Simulation summary

Q: What does DFT (r2SCAN) give for a vacancy on the nitrogen sublattice next to a zinc-on-gallium substitution in hexagonal GaN (charge state 0) (remark: such values missed their lab check)?
A: The initial-state N 1s core-level binding-energy shift relative to the perfect crystal, averaged over 3 atoms 2.5 Å from the defect center is -0.30 eV, the initial-state N 1s core-level binding-energy shift relative to the perfect crystal, averaged over 5 atoms 3.3 Å from the defect center is 0.14 eV and the initial-state N 1s core-level binding energy shift relative to the pristine crystal for an atom 4.1 Å from the defect center is -0.04 eV.

Task: estimate the DFT (r2SCAN) result for nitrogen on the boron site next to an aluminum-on-boron substitution in hexagonal BN (at the experimental lattice parameters, charge state +2) (remark: such values missed their lab check).
Answer: initial-state N 1s core-level binding energy shift relative to the pristine crystal for an atom 3.0 Å from the defect center 5.12 eV

Q: What does DFT (r2SCAN) give for a vacancy on the nitrogen sublattice next to a lithium-on-aluminum substitution in wurtzite AlN (space group P6₃mc) (charge state -1) (remark: such values missed their lab check)?
A: The average initial-state N 1s core-level shift (CLS, binding-energy scale) from pristine bulk for 2 atoms in the shell 2.5 Å from the defect center, lower in value of the shell's 2 environments is -1.55 eV, the initial-state N 1s core-level binding energy shift relative to the pristine crystal for an atom 2.5 Å from the defect center (higher value of 2 inequivalent site types at that distance) is -1.43 eV, the initial-state N 1s core-level binding energy shift relative to the pristine crystal for an atom 2.9 Å from the defect center is -0.31 eV and the initial-state N 1s core-level binding-energy shift relative to the perfect crystal, averaged over 2 atoms 3.2 Å from the defect center is -0.24 eV.